Computed values

Crystal, Space group, System, Method, Remark, Result
the reaction Mo(NH3)(CO)6* → Mo(NH3)(CO)5* + CO* on Mo/N-terminated β-Mo2N(001), -, -, RPBE//rev-vdW-DF2, this method puts whole depositions too far uphill, reaction energy for separately adsorbed reactants and products -2.42 eV
amorphous In-Ga-Zn-O (In:Ga:Zn = 1:3:2), -, "O atom (bonded to 1 Ga and 3 Zn; to 4 Zn without the defect; 3.61 Å from the defect) at interstitial H (charge -1; as a hydroxyl; nearest metals Zn at 2.7 Å, Ga at 2.7 Å, Ga at 2.9 Å, In at 2.9 Å and Ga at 3.2 Å)", HSE06 on r2SCAN geometries, "such values missed their lab check; a learned potential made the glass; metals trap two of the electrons, and in HSE06 such forms are almost never as stable as charge +1", ¹⁷O QCC (C_Q) 5.03 MHz
the reaction CH2CH* → C2H2* + H* on Al-terminated D023-ZrAl3(110), -, -, optB88-vdW//rev-vdW-DF2, not checked against measurements, reaction energy for separately adsorbed reactants and products -0.15 eV
SiH2 on Si-terminated Mo3Si(110) with 14.8 preadsorbed Si atoms per nm², -, 1.35 nm² surface supercell, r2SCAN+rVV10//rev-vdW-DF2, the same calculation in rev-vdW-DF2 missed its lab check on clean surfaces; the surface itself rearranges; an adsorbed state may be short-lived; the layer has a lower arrangement that the search missed, formation energy relative to SiH4(g) and H2(g) -0.59 eV; weakening of adsorption relative to the clean surface (positive if weaker) 0.45 eV
aqueous cleavage of the Si-B bond of SiF3-BH3⁻ (a cluster model of boron-doped silicon) by water, -, "associative mechanism, in pure water, 3 extra water molecules treated explicitly", PBE0-D3(BJ)/SMD//B3LYP-D4, this method missed its lab check; the change with temperature is unreliable, log10(k_Eyring/s⁻¹) per bond at 80 °C in pure water -8.5; log10(k_Eyring/s⁻¹) per bond at 160 °C in pure water -6.1
HCO adsorbed on Rh(211) precovered with 1.7 hfac per nm², -, "1.78 nm² cell, hfac: hexafluoroacetylacetonate", rev-vdW-DF2, the layer has a lower arrangement that the search missed; the search may have missed a lower arrangement of the layer, adsorbate net charge from Bader charge analysis -0.19 e; Δφ on adsorption -0.05 eV; highest-frequency harmonic mode of the adsorbate 2851 cm^-1
the reaction Al(CH3CH(CH2)CH3)3I* + Cu* → Al(CH3CH(CH2)CH3)2I* + Cu(CH3CH(CH2)CH3)* on Al/Cu-terminated θ-CuAl2(101), -, -, r2SCAN+rVV10//rev-vdW-DF2, the same calculation in rev-vdW-DF2 missed its lab check, transition-state energy relative to the separately adsorbed reactants 0.81 eV
amorphous In-Ga oxide (In:Ga = 2:1), -, "O atom (bonded to 4 In; 2.81 Å from the defect) at interstitial H (charge +1; as a hydroxyl; nearest metals In at 2.5 Å, In at 2.6 Å, Ga at 2.6 Å, In at 3.0 Å and In at 3.3 Å)", LAK on r2SCAN geometries, such values missed their lab check; a learned potential made the glass, ¹⁷O QCC (C_Q) 2.11 MHz
a shorted capacitor of polar (Pca21) Hf0.5Zr0.5O2 (001) between Nb-ended NbN(111) electrodes, -, "8 cation planes thick, ordered alloy, rock-salt NbN strained to fit the film, abrupt single-domain model, polarization counted from cubic fluorite", r2SCAN+rVV10, this method missed its lab check; an electrode reconstructed; includes any change in the interface's bonding, effective screening length λ_eff 0.056 angstrom
Al7BN8, Cm, "interstitial Au, an ordered alloy", r2SCAN, the spin is unsure; a lower state may be missing, "Au site-projected magnetic moment inside the PAW augmentation sphere, defect charge -2 0.04 μB"
Rh atom dissolved interstitially in amorphous La2Si2O7, -, "charge q = +1, average of all cells", DD-PBE0 on r2SCAN geometries, not checked against measurements; a learned potential made the glass, barrier for 10 Å migration out of its deepest site 2.32 eV
zircon-type O4SiZr, -, "arsenic interstitial defect, ground-state configuration along the migration path", PBEsol, a rival form or path lies close; not checked against measurements, "Ω_rel for q = +3 with EF at the valence-band maximum 16.9 Å³; V_rel (q = +3, EF = CBM) 29.4 Å³"